Simulation summary

[PW91] β-carborundum, at 12 GPa (remark: doubtful: it includes the strain energy of another functional's geometry): enthalpy relative to the P63mc (form 1) structure = 0.560 meV/atom